Computed values

PbGe11Si2 [R3m] by PET-OMat-S (machine-learned potential) -> formation energy 0.08 eV/atom
KAgCl3 [R-3c], -0.8% biaxial strain in the (0001) plane by r2SCAN meta-GGA -> strain normal to the (0001) plane 1.039 %
MnPdPtO6 [P312] by rev-vdW-DF2 -> volume 11.3 Å³/atom
Ti2V2C3 [R3m], at 12 GPa by MS0 (remark: doubtful: the average over energy may be far from the value at the Fermi level itself, and can even change the other way) -> density of states within about 0.2 eV of the Fermi level 0.369 states/eV per atom
Na₄HgP₂ [R3̄m], +1.5% uniaxial strain along [0001] by PET-OMat-S+D3(BJ) (machine-learned potential) -> energy relative to the unstrained cell 1.207 meV/atom, uniaxial stress, positive in tension 1.010 GPa
Na₂AuCoO₄ [Pm], at 6 GPa by r2SCAN meta-GGA -> magnetic moment 0.00 μB/atom
C₁₆H₄Cl₄N₄ [P1̄], +0.5% biaxial strain in the (010) plane by HSE06+D3(BJ) (remark: doubtful) -> hole mass (harmonic mean over directions) 1.261 m_e
Bi6In2N [Fm-3m] by PBEsol+SOC (remark: doubtful) -> density of states within about 0.2 eV of the Fermi level 0.565 states/eV per atom
Hg3Ag [Pmm2] by DFT (PBEsol) -> formation energy 0.04 eV/atom
FePbGe [P42/mcm] by DFT (PBEsol) -> formation energy 0.21 eV/atom
Ba₂CoOsO₆ [P4/mmm], P4/mmm order with 33% unlike pairs by HSE06 hybrid DFT -> computed band gap 0.00 eV
Co2NiAl5 [I4mm], +1.2% uniaxial strain along [100] by DFT (PBEsol) -> density of states within about 0.2 eV of the Fermi level 0.505 states/eV per atom, energy relative to the unstrained cell 0.322 meV/atom, uniaxial stress, positive in tension 1.098 GPa
Fe3CoNi12 [P4/mmm] by r2SCAN meta-GGA -> formation energy -0.09 eV/atom
Rb₂CdZnF₆ [Fm3̄m] by AM05 -> volume 15.7 Å³/atom
Sr₂CaBN₃ [P4/mmm] by sX-LDA -> computed smallest direct gap 1.190 eV
AlGa₃Te₃Se [Cm], +1% biaxial strain in the (001) plane by rev-vdW-DF2 -> volume 29.7 Å³/atom
CrMnPt6 [P4/mmm], +2% biaxial strain in the (110) plane by r2SCAN-L -> density of states within about 0.2 eV of the Fermi level 1.161 states/eV per atom, spin polarisation near the Fermi level 40.72 %, largest spin moment on one atom 3.982 μB
USn3 [P4/mmm] by MGGAC -> density of states within about 0.4 eV of the Fermi level 0.509 states/eV per atom, largest spin moment on one atom 2.545 μB
BaZnInGa₂ [Imm2] by r2SCAN meta-GGA -> bulk modulus 50 GPa
Zn₂In₂GaGe [P1] by PET-MAD-S 1.6 (machine-learned potential) (remark: doubtful) -> shear modulus (Hill average) 14.15 GPa, Young's modulus (Hill average) 38.62 GPa, Poisson's ratio (Hill average) 0.365, longitudinal speed of sound in a polycrystal 3.097 km/s, transverse speed of sound in a polycrystal 1.429 km/s, elastic Debye temperature 176.3 K
Ba₃As₂O₈ [R3̄m] by HSE06 hybrid DFT -> electron effective mass 0.40 m_e
Nb₄VCo₅ [P4/mmm] by DFT (PBEsol) -> volume 13.1 Å³/atom
WRu₆Ti₅ [Cmmm], on the lattice of WRu6Al5 by PET-OMat-S (machine-learned potential) -> shear modulus (Hill average) 120.9 GPa, Young's modulus (Hill average) 317.9 GPa, Poisson's ratio (Hill average) 0.315, longitudinal speed of sound in a polycrystal 6.588 km/s, transverse speed of sound in a polycrystal 3.425 km/s, elastic Debye temperature 475.5 K
tetragonal BaTiO3 [P4mm] by HSE12s -> computed band gap 3.61 eV [lab value: band gap = 3.1 eV (bulk)]
HoSCl [Pmmn], +1.5% uniaxial strain along [001], other dimensions held by HSE06+D3(BJ) -> largest spin moment on one atom 3.939 μB
Zr₆CBi [R3̄], on the lattice of Zr6CSb by r2SCAN meta-GGA -> density of states within about 0.2 eV of the Fermi level 0.522 states/eV per atom, shear modulus (Hill average) 58.08 GPa, Young's modulus (Hill average) 149.5 GPa, elastic constant C11 196.6 GPa, elastic constant C12 70.18 GPa, elastic constant C13 79.85 GPa
B2 RuGa [Pm-3m], +1.5% biaxial strain in the (001) plane by DFT (PBEsol) (remark: without LO-TO splitting) -> highest zone-center phonon 217 cm-1
CuOI [Pna2₁] by r2SCAN+D3(BJ) -> volume 25.0 Å³/atom
Fe₃Co₃PdNi₅ [Pmm2] by SOGGA -> magnetic moment 1.39 μB/atom
Nb₂Pt₂Se₅Te₃ [Pm] by r2SCAN+rVV10 -> density of states within about 0.4 eV of the Fermi level 0.416 states/eV per atom
FePt₃Ni₂ [P1], Cm order by EAM (force field) -> volume 12.7 Å³/atom
C₂ZnN₂Se₂ [C2/m], at 0.5 GPa by r2SCAN+D3(BJ) -> computed smallest direct gap 2.311 eV